Computed values

Mo₂Nb₆Hf (C2/m, #12) was studied in r2SCAN (remark: metallic, and in good metals electrons carry most of the heat), where its K/G equals 4.60, its longitudinal sound velocity equals 4.91 km/s, its v_t equals 2.01 km/s, its average speed of sound equals 2.28 km/s, its Debye temperature (Θ_D) equals 260 K and its minimal lattice thermal conductivity (k_min) equals 0.73 W/m·K.

Within r2SCAN, SnTiBa₂O₆ (Fm-3m, #225) is found to have a K/G of 1.57, a longitudinal sound velocity of 6.86 km/s, a v_t of 4.03 km/s, an average speed of sound of 4.47 km/s, a Debye temperature (Θ_D) of 560 K and a minimal lattice thermal conductivity (k_min) of 1.5 W/m·K.

C8H12BrNO3 (P1) was studied in r2SCAN+rVV10, where its K/G equals 1.85, its longitudinal sound velocity equals 3.36 km/s, its v_t equals 1.89 km/s, its average speed of sound equals 2.10 km/s, its Debye temperature (Θ_D) equals 297 K and its minimal lattice thermal conductivity (k_min) equals 0.90 W/m·K.

Within r2SCAN, AlAuAg (Cmcm, #63) (remark: metallic, and in good metals electrons carry most of the heat) is found to have a K/G of 3.60, a longitudinal sound velocity of 3.56 km/s, a v_t of 1.60 km/s, an average speed of sound of 1.81 km/s, a Debye temperature (Θ_D) of 211 K and a minimal lattice thermal conductivity (k_min) of 0.58 W/m·K.

FeSiF₆ (P-1, #2) was studied in r2SCAN+U, where its K/G equals 1.29, its longitudinal sound velocity equals 4.38 km/s, its v_t equals 2.71 km/s, its average speed of sound equals 2.99 km/s, its Debye temperature (Θ_D) equals 394 K and its minimal lattice thermal conductivity (k_min) equals 1.1 W/m·K.

ZnLiN (F-43m, #216) was studied in r2SCAN, where its K/G equals 1.35, its longitudinal sound velocity equals 7.16 km/s, its v_t equals 4.37 km/s, its average speed of sound equals 4.83 km/s, its Debye temperature (Θ_D) equals 676 K and its minimal lattice thermal conductivity (k_min) equals 2.0 W/m·K.

Al₇FeBi₄O₁₈ (P2, #3) was studied in r2SCAN+U, where its K/G equals 1.58, its longitudinal sound velocity equals 5.88 km/s, its v_t equals 3.44 km/s, its average speed of sound equals 3.82 km/s, its Debye temperature (Θ_D) equals 494 K and its minimal lattice thermal conductivity (k_min) equals 1.3 W/m·K.

Within r2SCAN+rVV10, ordered Sr₀.₂Ca₀.₈Se (C2/m, #12) is found to have a K/G of 1.47, a longitudinal sound velocity of 4.99 km/s, a v_t of 2.98 km/s, an average speed of sound of 3.30 km/s, a Debye temperature (Θ_D) of 329 K and a minimal lattice thermal conductivity (k_min) of 0.68 W/m·K.

Within r2SCAN, Sr2RuGa3 (P63/mmc) (remark: metallic, and in good metals electrons carry most of the heat) is found to have a K/G of 1.51, a longitudinal sound velocity of 4.12 km/s, a v_t of 2.44 km/s, an average speed of sound of 2.70 km/s, a Debye temperature (Θ_D) of 289 K and a minimal lattice thermal conductivity (k_min) of 0.64 W/m·K.

Al₈Mg₃La₃ (Immm, #71) was studied in r2SCAN (remark: metallic, and in good metals electrons carry most of the heat), where its K/G equals 1.48, its longitudinal sound velocity equals 5.69 km/s, its v_t equals 3.39 km/s, its average speed of sound equals 3.76 km/s, its Debye temperature (Θ_D) equals 396 K and its minimal lattice thermal conductivity (k_min) equals 0.87 W/m·K.

Bi₂Zr (I4/mcm, #140) was studied in r2SCAN+rVV10 (remark: metallic, and in good metals electrons carry most of the heat), where its K/G equals 2.01, its longitudinal sound velocity equals 3.58 km/s, its v_t equals 1.96 km/s, its average speed of sound equals 2.18 km/s, its Debye temperature (Θ_D) equals 219 K and its minimal lattice thermal conductivity (k_min) equals 0.47 W/m·K.

Within r2SCAN+rVV10, SnPO₃F (P2₁/c, #14) is found to have a K/G of 1.22, a longitudinal sound velocity of 3.62 km/s, a v_t of 2.26 km/s, an average speed of sound of 2.49 km/s, a Debye temperature (Θ_D) of 305 K and a minimal lattice thermal conductivity (k_min) of 0.76 W/m·K.